With r2SCAN, we obtain for ZrTa3Si3Ge (space group Pm) a mean bond length between the Ta site and its 7 nearest neighbours of 2.678 Å.